DFT results

SnSi3Ge4 (P3m1), +1.5% shear strain between [0001] and [1-100] by optB88-vdW → density of states within about 0.2 eV of the Fermi level 0.096 states/eV per atom
ZrWTe₈ (P422), (110) in-plane biaxial strain of +2%, no out-of-plane cell relaxation by GGA-PBEsol → density of states within about 0.2 eV of the Fermi level 0.298 states/eV per atom, energy relative to the unstrained cell 6.454 meV/atom, mean in-plane stress, positive in tension 1.738 GPa
CoPt3GeSi3 (Pm) by LDA → density of states within about 0.2 eV of the Fermi level 0.306 states/eV per atom
IrO₂, ultrathin sheet, isotropic in-plane strain of +2% by r²SCAN → density of states within about 0.2 eV of the Fermi level 0.913 states/eV per atom, mean in-plane stress, positive in tension 3.946 N/m
HfNbN₂ (P6̄m2), at a pressure of 15 GPa by r²SCAN → density of states within about 0.2 eV of the Fermi level 0.317 states/eV per atom, mean Fermi velocity 4.916 10⁵ m/s
Re₃Ir (I4/mmm), -2% (001) biaxial strain by r²SCAN → density of states within about 0.2 eV of the Fermi level 0.679 states/eV per atom, mean Fermi velocity 6.050 10⁵ m/s, energy relative to the unstrained cell 26.59 meV/atom, mean in-plane stress, positive in tension -15.30 GPa
MoCoSi (P6̄2m), uniaxial [112̄0] strain of -1.5% by GGA-PBE → density of states within about 0.2 eV of the Fermi level 1.149 states/eV per atom, energy relative to the unstrained cell 2.608 meV/atom, uniaxial stress, positive in tension -4.145 GPa
TaPt₃ (Pmmn), (001) in-plane biaxial strain of -3%, no out-of-plane cell relaxation by GGA-PBEsol → density of states within about 0.2 eV of the Fermi level 0.539 states/eV per atom, energy relative to the unstrained cell 64.93 meV/atom, mean in-plane stress, positive in tension -24.42 GPa
Bi4As (I4/mmm) by AM05 → density of states within about 0.2 eV of the Fermi level 0.631 states/eV per atom
IrPtCu (P3m1), keeping the CoPtCu lattice by GGA-PBE → density of states within about 0.2 eV of the Fermi level 1.235 states/eV per atom, mean Fermi velocity 3.544 10⁵ m/s
Cr₃Si₄As₂ (C222) by LDA → density of states within about 0.2 eV of the Fermi level 0.729 states/eV per atom, spin polarisation near the Fermi level 30.32 %, largest spin moment on one atom 0.728 μB
FeSe (P4/nmm), ε = +3% along [110], all other strain components zero by optB88-vdW (remark: doubtful) → density of states within about 0.2 eV of the Fermi level 0.775 states/eV per atom, mean Fermi velocity 2.305 10⁵ m/s, uniaxial stress, positive in tension 4.364 GPa
AgCuIn₄ (I422), uniaxial [001] strain of +1% by vdW-DF-C09 → density of states within about 0.2 eV of the Fermi level 0.394 states/eV per atom, energy relative to the unstrained cell 0.489 meV/atom, uniaxial stress, positive in tension 0.392 GPa
ScTaMo2 (P2/m), -1% biaxial strain in the (001) plane by LDA → density of states within about 0.2 eV of the Fermi level 0.949 states/eV per atom, mean Fermi velocity 4.197 10⁵ m/s
MoN (P63/mmc), +1.6% biaxial strain in the (10-10) plane by LDA → density of states within about 0.2 eV of the Fermi level 0.422 states/eV per atom
rock-salt CdTe (Fm3̄m) by revPBE → density of states within about 0.2 eV of the Fermi level 0.416 states/eV per atom, mean Fermi velocity 4.999 10⁵ m/s